Computed values

| crystal | space group | system | functional | remark | result |
|---|---|---|---|---|---|
| CaCo$_2$Sn$_2$ | I4/mmm, #139 | - | HSE06 | - | lowest zone-centre optic mode frequency (negative when imaginary) 101.0 cm^-1 |
| PbCd2S3 | C2/c | - | r2SCAN-L | doubtful: it includes the strain energy of another functional's geometry | formation energy per atom -0.70 eV per atom |
| Li3NbO4 | I-43m | - | evGW0@r2SCAN | - | computed min. direct gap 6.670 eV |
| TiRuAl$_3$ | P3m1, #156 | - | SevenNet-l3i5 (machine-learned potential) | - | average volume per atom 16.7 Å^3/atom |
| wurtzite BP | - | [1$\bar{1}$00]–[11$\bar{2}$0] shear strain: +2.25% | r²SCAN | - | harmonic average of the effective mass of holes over crystal directions 0.343 m₀; strain energy 3.434 meV/atom; τ$_{shear}$ 4.201 GPa |
| VPt$_2$Ge | I4/mmm, #139 | - | OFR2 | not the ground state | magnetization M 0.32 μ_B/atom |
| KGaC$_2$O$_6$ | R$\bar{3}$, #148 | - | MACE-MPA-0+D3(BJ) (machine-learned potential) | - | elastic tensor component C$_{44}$ 19.92 GPa; ν (Hill average) 0.287; longitudinal wave speed c$_L$ in a polycrystal 5.653 km s⁻¹; transverse elastic wave velocity in the polycrystal 3.087 km s⁻¹; Debye temperature Θ$_D$ from the average sound velocity 446.3 K |
| Mg$_3$Be$_4$STe$_6$ | R3m, #160 | - | MACE-MPA-0 (machine-learned potential) | - | average volume per atom 26.1 Å^3/atom |
| RuCu$_3$Al$_3$ | R3m, #160 | - | r²SCAN | - | average volume per atom 13.5 Å^3/atom |
| Cd$_3$Hg$_2$Te$_5$ | Imm2, #44 | - | r²SCAN | - | transverse elastic wave velocity in the polycrystal 1.472 km s⁻¹; Debye temperature Θ$_D$ from the average sound velocity 149.9 K |
| Ba$_2$Zn$_4$Si$_3$GeO$_{14}$ | Pm, #6 | - | r²SCAN | - | computed min. direct gap 3.910 eV |
| TaNbW$_6$ | Cmmm, #65 | - | HSE06 | - | lowest zone-centre optic mode frequency (negative when imaginary) 146.7 cm^-1 |
| Ga$_7$N$_3$As$_3$Sb | Imm2, #44 | - | LDA | doubtful: it includes the strain energy of another functional's geometry | formation energy per atom -0.25 eV per atom |
| Zn$_2$SnGeAs$_4$ | Aem2, #39 | - | r²SCAN | - | formation energy per atom -0.22 eV per atom |
| Ti4WC2N3 | R3m | - | vdW-DF-C09 | - | computed bandgap 0.00 eV |
| Al$_2$GaSb$_2$As | I4mm, #107 | - | r²SCAN | - | density of electronic states g(E) within roughly 0.2 eV on either side of the Fermi level 0.480 states/eV per atom |